Computed values

Ni diffusion along the fcc Al Σ3[1-10](111) STGB / r²SCAN (remark: this method missed its lab check) / energy of the segregated solute minus that at its most stable site in bulk Al: 0.01 eV